Simulation summary

[HSE06] B2 PdAl in Pm-3m, Sb substituting for Pd, 1 in 16: density of states within about 0.4 eV of the Fermi level = 0.229 states/eV per atom
[N12] GeLa₆P₂Te₃ in P-1, No. 2, neutral antisite Te on the P sublattice (Te_P), 36-atom cell (remark: doubtful: the average over energy may be far from the value at the Fermi level itself, and can even change the other way): density of states within about 0.4 eV of the Fermi level = 0.581 states/eV per atom
[HSE06] Zr5Sb3P in P63/mcm, neutral P vacancy, 36-atom cell: density of states within about 0.4 eV of the Fermi level = 0.452 states/eV per atom
[BEEF-vdW] Mo₃S₄Te₄V in Pm, No. 6, Te-site As (As_Te) (site 3 of 4), 1 in 8: density of states within about 0.4 eV of the Fermi level = 0.575 states/eV per atom
[HSE06] AsO₅Ta in P4/n, No. 85, (100) facet, 16.6 Å film: mean distance to the nearest neighbour = 1.716 Å, distance between the film's outermost nuclei = 16.35 Å, shortest distance between two atoms = 1.598 Å
[LDA] Y2Au in Pnma, (010) surface, 14.7 Å film: work function = 2.73 eV
[HSE06] Cu₂Hf₂Pd in P4/mbm, No. 127, (100) facet, 3.4 Å film (remark: doubtful): density of states within about 0.2 eV of the Fermi level = 0.677 states/eV per atom
[PBEsol] Br₄Cl₂TeTl₂ in C2/m, No. 12, (110) facet, 11.9 Å film: electron affinity = 4.32 eV
[PET-OMat-S (machine-learned potential)] AlCu₄ in I4/m, No. 87, (101) facet, 9.2 Å film: surface energy = 1.69 J/m²
[PBEsol] PbFCl-type terbium oxide chloride, (100) facet, 3.9 Å film: mean distance to the nearest neighbour = 2.377 Å, distance between the film's outermost nuclei = 2.935 Å, shortest distance between two atoms = 2.152 Å
[r2SCAN+D3(BJ)] Li2HOCl in P4mm: volume = 11.1 Å³ per atom
[rVV10] Pt2SSe3, sheet: ionization potential = 5.93 eV
[r²SCAN] BiScTe₃, neutral vacancy on the Sc sublattice (V_Sc) in a sheet, 35-atom cell (remark: doubtful): ionization potential = 6.01 eV
[LDA] C₂InSnTi₄ in P-6m2, No. 187 (remark: doubtful: it includes the strain energy of another functional's geometry): formation energy = -0.79 eV per atom
[PBEsol] Fr2HgF2Cl2 in I4/mmm: bulk modulus = 19 GPa
[SOGGA] quaternary Heusler CoFeSnTi: density of states within about 0.2 eV of the Fermi level = 0.574 states/eV per atom, mean Fermi velocity = 2.357 10⁵ m/s, spin polarisation near the Fermi level = 76.48 %, largest spin moment on one atom = 0.804 μB